Crystal  Space group  Theory  Volume [Å³ per atom]
Na5CrF8  R-3m  PBE+U  14.8